Computed values

When a self-trapped hole (STH) in tetragonal BaSr2GaO4F (space group I4/mcm, no. 140) is calculated with r2SCAN meta-GGA, the E_trap is 0.75 eV, the Et − Ev is 2.00 eV and the distortion energy E_dist is 1.25 eV.

We ran r2SCAN+rVV10 on a self-trapped electron polaron in triclinic C14H14N12O6Zn (space group P-1, no. 2) and found that its E_trap is 0.48 eV, its trap level below the conduction band edge is 1.00 eV, its distortion energy E_dist is 0.52 eV and its migration barrier is 0.20 eV.

We ran r2SCAN meta-GGA on a self-trapped hole (STH) in cubic MgCd3O4 (space group P-43m, no. 215) and found that its E_trap is 0.08 eV, its Et − Ev is 0.46 eV and its distortion energy E_dist is 0.38 eV.

We ran r2SCAN meta-GGA on a self-trapped hole in GaAlO3 (space group R32) and found that its E_trap is 0.76 eV, its Et − Ev is 2.20 eV, its distortion energy E_dist is 1.44 eV and its migration barrier is 0.36 eV.

When a self-trapped hole (STH) in cubic Ag3TaS4 (space group P-43m, no. 215) is calculated with r2SCAN+rVV10 (remark: no self-trapped carrier was found), the E_trap is 0.00 eV.

When a self-trapped electron polaron in trigonal BaAg2S2 (space group P-3m1, no. 164) is calculated with r2SCAN meta-GGA (remark: no self-trapped carrier was found), the E_trap is 0.00 eV.

We ran r2SCAN+rVV10 on a self-trapped electron polaron in orthorhombic Cs2Te2 (space group Pbam, no. 55) and found that its E_trap is 0.54 eV, its trap level below the conduction band edge is 1.27 eV, its distortion energy E_dist is 0.73 eV and its migration barrier is 0.33 eV.

We ran r2SCAN meta-GGA on a self-trapped hole (STH) in chalcopyrite GaAlAs2 (remark: no self-trapped carrier was found) and found that its E_trap is 0.00 eV.